First-principles data

formula, case, theory, remark, result
CF3(ads) → CF2(ads) + F(ads) on the Co(0001) surface, -, rev-vdW-DF2, not checked against measurements, energy of reaction with all species adsorbed separately -0.65 eV
amorphous HfO2 with 6.7×10¹⁴ OH/cm², "reaction GeH4 → GeH3* + H*, in-plane cell area 1.19 nm²", ωB97M-V//r²SCAN+rVV10, not checked against measurements; one patch of a glass that a learned potential made; the product is barely a minimum, ΔE_rxn (separated reactants → adsorbed products) 0.92 eV
CH3C(CH3)NH(ads) → CH3C(CH3)N(ads) + H(ads) on the Mo(111) surface, -, r²SCAN+rVV10//rev-vdW-DF2, not checked against measurements, energy of reaction with all species adsorbed separately -0.42 eV
pristine W(110), "reaction CoCp2 → C10H9Co* + H* (by C-H scission; CoCp2 = bis(cyclopentadienyl)cobalt), in-plane cell area 1.13 nm²", rev-vdW-DF2//r²SCAN+rVV10, not checked against measurements, ΔE_rxn (separated reactants → adsorbed products) -2.54 eV
low-cristobalite SiO2(101) carrying 4.9 single (Q³) SiOH groups per 100 Å², "reaction O-SiHMe2* + H → O-SiMe2* + H2 (hydrogen abstraction by a radical; following O-H* + SiH2Me2 → O-SiHMe2* + H2; the grafted Si is bonded to one O of the surface), A_cell = 1.63 nm²", r²SCAN+rVV10, not checked against measurements, "net energy change from isolated reactants to isolated products -0.53 eV; energy change on going from infinitely separated reactants to surface-bound products, before any desorb -0.57 eV; gaseous product desorption energy 0.04 eV"
*Ti(NH2)F → *Ti(NH)F + *H on the N/Ti-terminated TiN(100) facet, -, RPBE//rev-vdW-DF2, this method puts whole depositions too far uphill, energy of reaction with all species adsorbed separately 0.67 eV
the reaction cyclo[CH(SiCl)CHCHCHCH]* → cyclo[CH(Si)CHCHCHCH]* + Cl* on Si-terminated hexagonal MoSi2(10-11), -, rev-vdW-DF2, not checked against measurements, energy of reaction with all species adsorbed separately -0.50 eV
step from cyclo[C(C(C)(CH))CHCHC(CH2)CHCH]* and O* (initial state) to cyclo[C(C(C)2)CHCHC(CH2)CHCH]* and OH* (final state) on the Ru(0001) facet, -, r²SCAN+rVV10//rev-vdW-DF2, not checked against measurements, energy of reaction with all species adsorbed separately 0.66 eV
the reaction CH2CH* → C2H2* + H* on Rh(211), -, RPBE//rev-vdW-DF2, not checked against measurements, energy of reaction with all species adsorbed separately -0.11 eV
amorphous Al2O3 with 7.2 OH per nm², "reaction [C4H12NSi]* + Mo(MeCp)(CO)2(NO) → [C4H12NSi]Mo(MeCp)(CO)(NO)* + CO (Mo(MeCp)(CO)2(NO) = dicarbonyl(methylcyclopentadienyl)(nitrosyl)molybdenum) at a full inhibitor layer of bis(dimethylamino)dimethylsilane (bound by SiMe2(NMe2)2 + H* → SiC4H12N* + C2H7N; 1.8 per nm²), 1.11 nm² cell", HSE06-D3(BJ)//r²SCAN+rVV10, not checked against measurements; one patch of a glass that a learned potential made; the slab has a lower form, ΔE_rxn (separated reactants → adsorbed products) 0.74 eV; E(separated products) − E(separated reactants) 0.92 eV
Si0.5Ge0.5(100) 2×1 with a single H bonded to each dimer atom, "etch step (*Ge)2(*SiH)GeH + F2(g) → (*Ge)(*SiH)GeHF + *GeF (F2 breaking the Ge-Ge back bond), 1.22 nm² slab cell", RPBE//r²SCAN+rVV10, not checked against measurements; one random arrangement of the alloy, reaction energy relative to the separated reactants -4.86 eV
amorphous Si3N4 with 4.3 NH2 and 4.3 NH per nm², "reaction N-H* + Si2Cl6 → N-Si(SiCl3)Cl2* + HCl, 1.16 nm² cell", r²SCAN+rVV10, not checked against measurements; its edge-sharing tetrahedra may be unusually reactive; one patch of a glass that a learned potential made; the slab has a lower form, E(separated products) − E(separated reactants) -0.32 eV
H-covered AlN(0001)-2×2 with N adatoms, "reaction H* + H* → H2(g) (recombinative desorption) at an adatom and the nearest rest atom (N-H and Al-H), 1.00 nm² cell", r²SCAN+rVV10, not checked against measurements, "reaction energy to the separated products 2.95 eV; reaction energy (to the adsorbed products, before desorption) 2.76 eV; gaseous product desorption energy 0.19 eV"
hydroxylated anatase TiO2(001) (4.7 terminal OH nm⁻²), "reaction O-H* + InMe3 → O-InMe2* + CH4 (first ligand exchange), in-plane supercell area 1.28 nm²", HSE06-D3(BJ)//r²SCAN+rVV10, not checked against measurements; other bonds change too, E(separated products) − E(separated reactants) -2.00 eV; reaction energy excluding product desorption (separated reactants to adsorbed products) -2.04 eV; product desorption energy 0.04 eV
reaction SiCH3* → CH3* + Si* on Ru/Si-terminated CsCl-type RuSi(110), -, RPBE//rev-vdW-DF2, not checked against measurements, energy of reaction with all species adsorbed separately 1.21 eV
CH3CH2CH3(ads) → CH3CH2CH2(ads) + H(ads) on the Ir(111) surface, -, optB88-vdW//rev-vdW-DF2, not checked against measurements, energy of reaction with all species adsorbed separately -0.02 eV
otherwise H-covered 4H-SiC(0001) with bilayer steps, "reaction H(g) + SiH3* → SiH2* + H2(g) (abstraction by a radical) at a surface C atom at a step's edge, a neighbouring C bears H, 2.62 nm² cell", ωB97M-V//r²SCAN+rVV10, not checked against measurements, E(separated products) − E(separated reactants) -0.56 eV; reaction energy excluding product desorption (separated reactants to adsorbed products) -0.59 eV; product desorption energy 0.03 eV
CH3CHCH(ads) → CH3CCH(ads) + H(ads) on the Ni(111) surface, -, rev-vdW-DF2, not checked against measurements, energy of reaction with all species adsorbed separately -0.64 eV
Ge(100)-(2×1) passivated with one Cl per dimer atom (two per dimer), "etch step (*Ge)2(*GeCl)GeCl → the surface without it + GeCl2(g) (GeCl2 leaving, with its neighbour's Cl), 1.28 nm² slab cell", HSE06-D3(BJ)//r²SCAN+rVV10, r2SCAN+rVV10 missed its lab check on desorption; for the first to leave a perfect terrace, reaction energy to the separated products 3.90 eV
SiClCH3(ads) → SiCH3(ads) + Cl(ads) on the Cu(111) surface, -, rev-vdW-DF2, not checked against measurements, energy of reaction with all species adsorbed separately -0.04 eV
Ir(PF3)* → Ir* + PF3* on the Al/Ir-terminated (110) surface of IrAl, -, RPBE//rev-vdW-DF2, this method puts whole depositions too far uphill, energy of reaction with all species adsorbed separately 0.13 eV
the reaction C2H5* → CH3CH* + H* on N-terminated ε-TaN(10-11), -, optB88-vdW//rev-vdW-DF2, not checked against measurements, energy of reaction with all species adsorbed separately -0.53 eV
splitting of chemisorbed CH3NCH2 into adsorbed CH2NCH2 and a hydrogen adatom on Si-terminated WSi2(112) with the tetragonal structure, -, RPBE//rev-vdW-DF2, not checked against measurements; the surface itself rearranges, energy of reaction with all species adsorbed separately -0.48 eV
the reaction Ti(CH3NCH2)(N(CH3)2)* → Ti(N(CH3)2)* + CH3NCH2* on Si-terminated C54-TiSi2(111), -, optB88-vdW//rev-vdW-DF2, this method puts whole depositions too far uphill, energy of reaction with all species adsorbed separately -0.22 eV
Si-rich a-SiN:H with 13 at.% H (Si52N56H16 model), "reaction Si-N + H2 → Si-H + H-N of one molecule with one Si-N bond, minimum encountered when sampling such bonds", r²SCAN+rVV10, this method missed its lab check on reaction energies; the glass is a bond-switching model, E(product) − E(empty glass) − E(free molecule) -0.72 eV